Task: estimate the vdW-DF2 result for Bi1 O1 P1 S2 (P4/nmm, tetragonal).
Answer: calculated band gap 0.44 eV